{"formula": "trigonal Al₁₃Ba₇", "sg": "P3̄m1", "case": "Hg_Al defect (11-fold site), 1 in 26", "xc": "optPBE-vdW", "density of states within about 0.4 eV of the Fermi level [states/eV per atom]": 0.497}
{"formula": "Hf2ZrTaS8", "sg": "P2/m", "case": "La substituting for Hf (site 1 of 2), 1 in 4", "xc": "OFR2", "density of states within about 0.4 eV of the Fermi level [states/eV per atom]": 0.388}